Calculated properties

Q: What does PET-OMat-S (machine-learned potential) give for In3Al2As5 [R3m]?
A: The ΔH$_{f}$ is -0.31 eV/atom.

Task: estimate the PET-OMat-S (machine-learned potential) result for Mg$_{6}$La$_{2}$SiGe [Amm2, no. 38].
Answer: ΔH$_{f}$ -0.31 eV/atom

Q: What does r²SCAN give for ZrAgIn [P-62m]?
A: The ΔH$_{f}$ is -0.22 eV/atom.

Task: estimate the RPA@r2SCAN result for Co2Hf3Ge4 [C2/m] (remark: doubtful: it includes the strain energy of another functional's geometry).
Answer: ΔH$_{f}$ -0.49 eV/atom

Q: What does r²SCAN give for CuAu$_{2}$As [P4/mmm, no. 123]?
A: The ΔH$_{f}$ is 0.14 eV/atom.

Task: estimate the SevenNet-0 (machine-learned potential) result for Zn$_{7}$S$_{3}$SeTe$_{3}$ [R3m, no. 160].
Answer: ΔH$_{f}$ -0.33 eV/atom

Q: What does r²SCAN give for SrBi2TiO6 [R3]?
A: The ΔH$_{f}$ is -2.28 eV/atom.

Q: What does GAM give for Cd2Si2PAs3 [P1] (P1 order with 58% unlike pairs) (remark: doubtful: it includes the strain energy of another functional's geometry)?
A: The ΔH$_{f}$ is 0.08 eV/atom.

Q: What does r²SCAN give for SnAu$_{2}$Cu$_{2}$ [P3m1, no. 156]?
A: The ΔH$_{f}$ is -0.04 eV/atom.

Q: What does r2SCAN+SOC give for Ga$_{2}$Li$_{2}$YCa [P-3m1, no. 164] (remark: doubtful: it includes the strain energy of another functional's geometry)?
A: The ΔH$_{f}$ is -0.39 eV/atom.

Task: estimate the r²SCAN result for HgSn3TeSe3 [Amm2].
Answer: ΔH$_{f}$ -0.31 eV/atom

Q: What does r2SCAN+D3(BJ) give for Bi$_{4}$RuBr$_{2}$ [I4/m, no. 87]?
A: The ΔH$_{f}$ is -0.40 eV/atom.

Q: What does HSE06 give for GaAlZn$_{2}$Ag$_{2}$Se$_{6}$ [P1, no. 1]?
A: The ΔH$_{f}$ is -0.72 eV/atom.

Q: What does r2SCAN+D3(BJ) give for Ti$_{4}$GeSSe$_{9}$ [Cm, no. 8]?
A: The ΔH$_{f}$ is -1.09 eV/atom.

Q: What does GGA-PBEsol give for Zn$_{5}$ZrSc$_{4}$ [P4/mmm, no. 123]?
A: The ΔH$_{f}$ is -0.36 eV/atom.

Q: What does r²SCAN give for Al$_{5}$Ir$_{2}$Ta [I4/mmm, no. 139]?
A: The ΔH$_{f}$ is -0.66 eV/atom.

Q: What does SCAN give for BiSbTe3 [C2/m] (remark: doubtful: it includes the strain energy of another functional's geometry)?
A: The ΔH$_{f}$ is -0.06 eV/atom.

Task: estimate the GGA-PBEsol result for MnHg$_{2}$PN$_{4}$ [Fmm2, no. 42].
Answer: ΔH$_{f}$ 0.19 eV/atom

Q: What does RPA@r2SCAN give for TaW6Al [P4/mmm]?
A: The ΔH$_{f}$ is 0.06 eV/atom.

Q: What does SevenNet-0+D3(BJ) (machine-learned potential) give for CH$_{3}$N$_{3}$O$_{2}$S [P-1, no. 2] (remark: doubtful: it relaxed to a cell whose proportions differ from the given one's by over 8%)?
A: The ΔH$_{f}$ is -0.30 eV/atom.

Q: What does GGA-PBEsol give for SnAu$_{2}$Ga$_{2}$ [P3m1, no. 156]?
A: The ΔH$_{f}$ is -0.06 eV/atom.

Task: estimate the vdW-DF2 result for KAuH3 [I4/mmm].
Answer: ΔH$_{f}$ -0.32 eV/atom

Q: What does OFR2 give for Au6Ga [R-3] (remark: doubtful: it includes the strain energy of another functional's geometry)?
A: The ΔH$_{f}$ is -0.02 eV/atom.

Task: estimate the HSE06 result for CdPo (cadmium polonide) [F-43m, no. 216].
Answer: ΔH$_{f}$ -0.42 eV/atom

Q: What does GGA-PBEsol give for Rh$_{2}$FeTi$_{3}$ [P4/mmm, no. 123]?
A: The ΔH$_{f}$ is -0.66 eV/atom.

Task: estimate the RPA@r2SCAN result for TiMn2P2 [I4/mmm] (remark: doubtful: it includes the strain energy of another functional's geometry).
Answer: ΔH$_{f}$ -0.62 eV/atom

Task: estimate the vdW-DF result for NbCaBa$_{2}$Se$_{6}$ [C2/m, no. 12] (remark: doubtful: it includes the strain energy of another functional's geometry).
Answer: ΔH$_{f}$ -1.56 eV/atom

Task: estimate the GGA-PBEsol result for Sr$_{2}$Ca$_{2}$SiGe [P-4m2, no. 115].
Answer: ΔH$_{f}$ -0.47 eV/atom

Task: estimate the r²SCAN result for Rb$_{6}$OSe$_{2}$ [P-3m1, no. 164].
Answer: ΔH$_{f}$ -1.21 eV/atom

Task: estimate the LDA result for C$_{10}$H$_{2}$F$_{4}$O$_{2}$Se [P-1, no. 2] (remark: doubtful: it includes the strain energy of another functional's geometry).
Answer: ΔH$_{f}$ -0.46 eV/atom

Task: estimate the r²SCAN result for Cd5Mg2STe6 [Cm].
Answer: ΔH$_{f}$ -0.74 eV/atom

Q: What does PET-OMAD-S (machine-learned potential) give for Hg$_{5}$Se$_{4}$Te [P3m1, no. 156]?
A: The ΔH$_{f}$ is -0.18 eV/atom.